Calculated properties

The reaction Ru(tmm)(CO)3 → C7H5O3Ru* + H* (by C-H scission; Ru(tmm)(CO)3 = tricarbonyl(trimethylenemethane)ruthenium) at a full inhibitor layer of hexanethiol (bound by HexSH → C6H13S* + ½ H2; 5.7 per nm²) on Ru (0001), bare (1.57 nm² periodic slab, gas held at 10 Pa) was studied in transition-state theory on r2SCAN+rVV10 (remark: not checked against measurements; from a constrained structure, not a true saddle; the final products' energy is unknown; the inhibitors move aside, over an unknown barrier; with estimated vibrations), where its log10 of the net rate per site in s⁻¹, ignoring competing reactions (150 °C) equals -40.6, its log10 of the net rate per site in s⁻¹, ignoring competing reactions (250 °C) equals -33.1 and its log10 of the net rate per site in s⁻¹, ignoring competing reactions (350 °C) equals -28.0.

Within transition-state theory on optB88-vdW//r2SCAN+rVV10, the reaction O-[C3H9Si]* + RuCp2 → O-Ru(C5H5)* + [C3H9Si]C5H5 (RuCp2 = bis(cyclopentadienyl)ruthenium) at a full inhibitor layer of (dimethylamino)trimethylsilane (bound by SiMe3(NMe2) + H* → SiC3H9* + C2H7N; 0.7 per nm²) on methylated amorphous SiO2 with 2.8 Si-CH3/nm² and 1.4 OH/nm² (model of SiOCH) (1.45 nm² periodic slab, gas held at 10 Pa) (remark: not checked against measurements; a higher saddle may lie on the way; from a constrained structure, not a true saddle; one patch of a glass that a learned potential made; the slab may have a lower form; with estimated vibrations) is found to have a log10 of the net rate per site in s⁻¹, ignoring competing reactions (150 °C) of -32.6, a log10 of the net rate per site in s⁻¹, ignoring competing reactions (250 °C) of -26.3 and a log10 of the net rate per site in s⁻¹, ignoring competing reactions (350 °C) of -22.1.

The reaction Ru(tmm)(CO)3 → Ru(tmm)(CO)2* + CO (Ru(tmm)(CO)3 = tricarbonyl(trimethylenemethane)ruthenium) at a full inhibitor layer of bis(dimethylamino)dimethylsilane (bound by SiMe2(NMe2)2 + H* → SiC4H12N* + C2H7N; 1.7 per nm²) on amorphous HfO2 surface with an OH density of 6.7 nm⁻² (1.19 nm² periodic slab, gas held at 10 Pa) was studied in transition-state theory on ωB97M-V//r2SCAN+rVV10 (remark: not checked against measurements; one patch of a glass that a learned potential made; with estimated vibrations), where its log10 of the net rate per site in s⁻¹, ignoring competing reactions (150 °C) equals -14.0, its log10 of the net rate per site in s⁻¹, ignoring competing reactions (250 °C) equals -11.4 and its log10 of the net rate per site in s⁻¹, ignoring competing reactions (350 °C) equals -9.6.

The reaction Ru(tmm)(CO)3 → Ru(tmm)(CO)2* + CO (Ru(tmm)(CO)3 = tricarbonyl(trimethylenemethane)ruthenium) at a full inhibitor layer of bis(dimethylamino)dimethylsilane (bound by SiMe2(NMe2)2 + H* → SiC4H12N* + C2H7N; 2.0 per nm²), less one molecule per cell, on OH- and NH-terminated β-Si3N4(0001) (6.0 OH/nm², 6.0 NH/nm²) (1.50 nm² periodic slab, gas held at 10 Pa) was studied in transition-state theory on optB88-vdW//r2SCAN+rVV10 (remark: not checked against measurements; the reference layer relaxed to a lower form; the slab has a lower form; with estimated vibrations), where its log10 of the net rate per site in s⁻¹, ignoring competing reactions (150 °C) equals -8.8, its log10 of the net rate per site in s⁻¹, ignoring competing reactions (250 °C) equals -7.1 and its log10 of the net rate per site in s⁻¹, ignoring competing reactions (350 °C) equals -6.0.

Within transition-state theory on r2SCAN+rVV10, the reaction Ru(tmm)(CO)3 → Ru(tmm)(CO)2* + CO* (Ru(tmm)(CO)3 = tricarbonyl(trimethylenemethane)ruthenium) at a full inhibitor layer of 3-hexyne (bound by hexyne → C6H9* + H*; 2.6 per nm²), less one molecule per cell, on clean C54-TiSi2(001) (1.57 nm² periodic slab, gas held at 10 Pa) (remark: not checked against measurements; other bonds change too; the product can fall back, so it assumes a further step that takes 1 s; the slab has a lower form; with estimated vibrations) is found to have a log10 of the net rate per site in s⁻¹, ignoring competing reactions (150 °C) of 2.3, a log10 of the net rate per site in s⁻¹, ignoring competing reactions (250 °C) of -1.1 and a log10 of the net rate per site in s⁻¹, ignoring competing reactions (350 °C) of -3.3.

Within transition-state theory on HSE06-D3(BJ)//r2SCAN+rVV10, the reaction O-H* + HfCp2Me2 → O-Hf(C5H5)2Me* + CH4 (HfCp2Me2 = bis(cyclopentadienyl)dimethylhafnium) on native copper oxide modeled as Cu2O(100) with 5.6 bridging OH nm⁻² (1.43 nm² periodic slab, gas held at 10 Pa) (remark: r2SCAN+rVV10 missed its lab check on sticking probabilities) is found to have a log10 of the net rate per site in s⁻¹, ignoring competing reactions (150 °C) of 4.0, a log10 of the net rate per site in s⁻¹, ignoring competing reactions (250 °C) of 3.3, a log10 of the net rate per site in s⁻¹, ignoring competing reactions (350 °C) of 2.4 and a log10 of the net rate per site in s⁻¹, ignoring competing reactions (450 °C) of 1.8.

The reaction RuO4 → RuO4* (between the inhibitors) at a full inhibitor layer of benzotriazole (bound by benzotriazole → C6H4N3* + ½ H2; 4.7 per nm²), less one molecule per cell, on Cu (111), bare (1.48 nm² periodic slab, gas held at 10 Pa) was studied in transition-state theory on rev-vdW-DF2//r2SCAN+rVV10 (remark: not checked against measurements; from a constrained structure, not a true saddle; the adsorbed precursor is ionized, so this holds only at about one per cell; the inhibitors move aside, over an unknown barrier; the top may be a constrained point on the way into the layer; with estimated vibrations), where its log10 of the net rate per site in s⁻¹, ignoring competing reactions (150 °C) equals 2.0, its log10 of the net rate per site in s⁻¹, ignoring competing reactions (250 °C) equals 1.7 and its log10 of the net rate per site in s⁻¹, ignoring competing reactions (350 °C) equals 1.6.

The reaction O-H* + SiMe2(NMe2)2 → O-SiMe2(NMe2)* + HNMe2 (SiMe2(NMe2)2 = bis(dimethylamino)dimethylsilane) on TiN(111) surface with a full O monolayer at bulk-continuation N sites, one in three O present as O-H (0.93 nm² periodic slab, gas held at 10 Pa) was studied in transition-state theory on optB88-vdW//r2SCAN+rVV10 (remark: r2SCAN+rVV10 missed its lab check on sticking probabilities; from a constrained structure, not a true saddle; with estimated vibrations), where its log10 of the net rate per site in s⁻¹, ignoring competing reactions (150 °C) equals -5.7, its log10 of the net rate per site in s⁻¹, ignoring competing reactions (250 °C) equals -4.4, its log10 of the net rate per site in s⁻¹, ignoring competing reactions (350 °C) equals -3.9 and its log10 of the net rate per site in s⁻¹, ignoring competing reactions (450 °C) equals -3.6.

The reaction Mo(CO)6 → Mo(CO)5* + CO* on bare Mo(110) (1.12 nm² cell, gas at 10 Pa) was studied in transition-state theory on optB88-vdW//r2SCAN+rVV10 (remark: r2SCAN+rVV10 missed its lab check on sticking probabilities; a higher saddle may lie on the way; the adsorbed molecule has a nearly broken bond), where its log10 of the net rate per site in s⁻¹, ignoring competing reactions (150 °C) equals 4.2, its log10 of the net rate per site in s⁻¹, ignoring competing reactions (250 °C) equals 4.1, its log10 of the net rate per site in s⁻¹, ignoring competing reactions (350 °C) equals 4.1 and its log10 of the net rate per site in s⁻¹, ignoring competing reactions (450 °C) equals 3.9.

Within transition-state theory on rev-vdW-DF2//r2SCAN+rVV10, the reaction O-H* + Ru(EtCp)2 → O-Ru(EtCp)* + EtCpH (Ru(EtCp)2 = bis(ethylcyclopentadienyl)ruthenium) at a full inhibitor layer of butylphosphonic acid (bound by BuPO3H2 + OH* → PC4H10O3* + H2O; 5.4 per nm²) on amorphous Al2O3 surface with an OH density of 7.2 nm⁻² (1.11 nm² periodic slab, gas held at 10 Pa) (remark: not checked against measurements; from a constrained structure, not a true saddle; one patch of a glass that a learned potential made; the final products' energy is unknown; the reference layer relaxed to a lower form; the slab has a lower form; with estimated vibrations) is found to have a log10 of the net rate per site in s⁻¹, ignoring competing reactions (150 °C) of -146.9, a log10 of the net rate per site in s⁻¹, ignoring competing reactions (250 °C) of -119.3 and a log10 of the net rate per site in s⁻¹, ignoring competing reactions (350 °C) of -100.5.

Within transition-state theory on rev-vdW-DF2//r2SCAN+rVV10, the reaction C6H6N* + H2 → aniline + H* at a full inhibitor layer of aniline (bound by aniline → C6H6N* + ½ H2; 2.0 per nm²) on W (110), bare (1.48 nm² periodic slab, gas held at 10 Pa) (remark: r2SCAN+rVV10 missed its lab check on layers' densities and losses; a barrierless path may exist; includes a rearrangement of the surface; the adsorbed molecule has a nearly broken bond; the saddle covers only part of the step) is found to have a log10 of the net rate per site in s⁻¹, ignoring competing reactions (150 °C) of -18.2, a log10 of the net rate per site in s⁻¹, ignoring competing reactions (250 °C) of -10.9, a log10 of the net rate per site in s⁻¹, ignoring competing reactions (350 °C) of -7.0 and a log10 of the net rate per site in s⁻¹, ignoring competing reactions (450 °C) of -4.8.

Within transition-state theory on rev-vdW-DF2//r2SCAN+rVV10, the reaction SiMe2(NMe2)2 → C6H17N2Si* + H* (by C-H scission; SiMe2(NMe2)2 = bis(dimethylamino)dimethylsilane) on Co (0001), bare (0.84 nm² periodic slab, gas held at 10 Pa) (remark: this method missed its lab check on sticking probabilities; assumes that the H is carried off; crowded by its periodic images) is found to have a log10 of the net rate per site in s⁻¹, ignoring competing reactions (150 °C) of 3.2, a log10 of the net rate per site in s⁻¹, ignoring competing reactions (250 °C) of 1.9, a log10 of the net rate per site in s⁻¹, ignoring competing reactions (350 °C) of 1.0 and a log10 of the net rate per site in s⁻¹, ignoring competing reactions (450 °C) of 0.3.

Within transition-state theory on r2SCAN+rVV10, the reaction O-H* + Mo(C6H6)2 → O-Mo(C6H6)(C6H6·H)* on hydroxylated m-ZrO2(-111), bridging OH coverage 4.5 nm⁻² (1.33 nm² periodic slab, gas held at 10 Pa) (remark: this method missed its lab check on sticking probabilities; a lower path may exist; a structure isn't fully relaxed; from a constrained structure, not a true saddle; with estimated vibrations) is found to have a log10 of the net rate per site in s⁻¹, ignoring competing reactions (150 °C) of -24.5, a log10 of the net rate per site in s⁻¹, ignoring competing reactions (250 °C) of -19.9, a log10 of the net rate per site in s⁻¹, ignoring competing reactions (350 °C) of -16.7 and a log10 of the net rate per site in s⁻¹, ignoring competing reactions (450 °C) of -14.4.

The reaction Ru(EtCp)* + H2 → RuH* + EtCpH on AlN(0001), with NH2 on three in four of the top Al atoms and NH3 on the rest, carrying the product of N-H* + Ru(EtCp)2 → N-Ru(EtCp)* + EtCpH (1.00 nm² periodic slab, gas held at 10 Pa) was studied in transition-state theory on rev-vdW-DF2//r2SCAN+rVV10 (remark: not checked against measurements; a higher saddle may lie on the way; a structure isn't fully relaxed; the polar slab has an unscreened field; the precursor's own reaction is doubtful; the product can fall back, so it assumes a further step that takes 1 s; the reference surface relaxed to a lower form), where its log10 of the net rate per site in s⁻¹, ignoring competing reactions (150 °C) equals -24.2, its log10 of the net rate per site in s⁻¹, ignoring competing reactions (250 °C) equals -21.7, its log10 of the net rate per site in s⁻¹, ignoring competing reactions (350 °C) equals -19.8 and its log10 of the net rate per site in s⁻¹, ignoring competing reactions (450 °C) equals -16.4.